formula; symmetry; theory; result
CdNa2SiO4; Pc; G0W0 from HSE06; "lowest direct QP gap from one-shot GW starting from HSE06 6.02 eV; Eg^dir − Eg (HSE06+G0W0) 0.11 eV"
In5Ge3; I4/mmm; r2SCAN; atomic volume 25 Å³/atom